First-principles data

| Formula | Symmetry | Theory | Remark | Formation energy [eV per atom] | experimental value |
|---|---|---|---|---|---|
| AuAg2Sb | P-3m1 | PBEsol+D3(BJ) | - | 0.09 | - |
| BeCdSSe | P3m1 | GGA-PBE | - | -0.58 | - |
| RuO2 | P42/mnm | GGA-PBEsol | - | -1.11 | formation enthalpy = -72.8 kcal/mol, or -1.05 eV/atom (298 K) |
| NbTa2TiN4 | I-4m2 | PET-OMAD-S (machine-learned potential) | - | -1.35 | - |
| TaP | P-6m2 | GGA-PBEsol | - | -1.03 | - |
| Al2CuRu | P4/mmm | PET-OMat-S (machine-learned potential) | - | -0.52 | - |
| chalcopyrite silver gallium telluride | - | GGA-PBE | - | -0.30 | formation enthalpy = -140.2 kJ/mol |
| WTaGe4 | P4/mmm | RPBE | - | -0.03 | - |
| beryllium tungstate | F-43m | GGA-PBEsol | - | -2.36 | - |
| Al3NP2 | P3m1 | DFT-LDA | - | -0.67 | - |
| Nb2RuZrN4 | P-6m2 | rev-vdW-DF2 | doubtful: it includes the strain energy of another functional's geometry | -0.84 | - |
| BaScGeH | P-6m2 | MS2 | - | -0.61 | - |
| PdS | P42/mmc | r2SCAN meta-GGA | - | -0.47 | PdS (P42/m): formation enthalpy = -18 kcal/mol (298 K) |
| TaSiC2 | R3m | GGA-PBE | doubtful: it includes the strain energy of another functional's geometry | 0.07 | - |
| Ti2PtAl | I4/mmm | GGA-PBE | doubtful: it includes the strain energy of another functional's geometry | -0.67 | - |
| hafnium germanate | I4_1md | r2SCAN meta-GGA | doubtful: it includes the strain energy of another functional's geometry | -2.79 | - |